First-principles data

Task: estimate the r²SCAN+rVV10 result for Bi₂ZnTiO₆ (bismuth zinc titanate) (#107).
Answer: formation energy -2.0 eV/atom

Task: estimate the r²SCAN+rVV10 result for CoBaN (#63).
Answer: formation energy -0.5 eV/atom

Task: estimate the DFT (r2SCAN) result for TiMg₄Pb₃O₁₂ (#146).
Answer: formation energy -2.1 eV/atom

Task: estimate the DFT (r2SCAN) result for Ru₄TiSc₄Sr (#129).
Answer: formation energy -0.5 eV/atom